crystal	case	method	distance between P and its nearest neighbor Zn in the -2 charge state [angstrom]	P displacement from the ideal lattice site, charge state -2 [angstrom]	distance between P and its nearest neighbor Zn in the -3 charge state [angstrom]	P displacement from the ideal lattice site, charge state -3 [angstrom]
zinc telluride (ZnTe)	P on the Zn site (P_Zn)	HSE	2.39	1.47	2.30	1.68